First-principles data

Within DFT-HSE06, Ba2SrAl2MoO9 in P-3m1 (remark: doubtful: it includes the strain energy of another functional's geometry) is found to have an energy relative to the composition-weighted average of Sr3Al2MoO9 and Ba3Al2MoO9 in their P-3m1 forms of 6.065 meV atom⁻¹.